Computed values

At the r²SCAN+rVV10 level, Sn(tBu)(NMe2)3 adsorbed on α-cristobalite SiO2(101) with 4.9 single silanols per nm² (associative (non-dissociative) adsorption at 0.61 nm⁻²) shows a shortest H-bond distance r(H···N), surface O-H donor of 1.59 angstrom, a maximum adsorption-induced Sn–N bond length change of 0.060 angstrom, a maximum adsorption-induced C–N bond length change of 0.023 angstrom and a maximum adsorption-induced Sn–C bond length change of 0.011 angstrom.